Calculated properties

* B2 RuZr (Pm-3m), under biaxial strain of +1.5% in the (001) plane: WC (remark: without LO-TO splitting) highest Γ-point phonon frequency 183 cm^-1
* L12 Cu3Pd (Pm-3m), under biaxial strain of -0.8% in the (001) plane: MEAM (force field) (remark: without LO-TO splitting) highest Γ-point phonon frequency 216 cm^-1
* cadmium diarsenide (CdAs2) (I4_122), under 0.5 GPa pressure: DFT (PBEsol) (remark: without LO-TO splitting) highest Γ-point phonon frequency 255 cm^-1
* half-Heusler FeVSb: DFT (PBEsol) (remark: without LO-TO splitting) highest Γ-point phonon frequency 283 cm^-1
* NiW3 (Pm-3m): PET-OMAD-S (machine-learned potential) (remark: without LO-TO splitting) highest Γ-point phonon frequency 208 cm^-1
* GaAu2Hf (Fm-3m): DFT-LDA (remark: without LO-TO splitting) highest Γ-point phonon frequency 122 cm^-1
* TaWMo2 (P2/m): DFT (PBEsol) (remark: without LO-TO splitting) highest Γ-point phonon frequency 242 cm^-1
* SnKP (P6_3mc), keeping the KSnAs lattice: DFT (PBEsol) (remark: without LO-TO splitting) highest Γ-point phonon frequency 288 cm^-1